We ran HSE06 on Li2GeS3 (space group Imm2) and found that its onset of strong absorption (10 per μm) is 4.359 eV, its reflectance at 589 nm is 15.85 %, its refractive index at 589 nm is 2.323, its extinction coefficient at 589 nm is 0.000, its refractive index at 193 nm is 2.453 and its extinction coefficient at 193 nm is 1.164.
When CuAgB2C8N8 (space group F-43m) is calculated with GW (G0W0@r2SCAN), the onset of strong absorption (10 per μm) is 5.159 eV, the reflectance at 589 nm is 6.202 %, the refractive index at 589 nm is 1.663, the extinction coefficient at 589 nm is 0.000, the refractive index at 193 nm is 1.837 and the extinction coefficient at 193 nm is 0.626.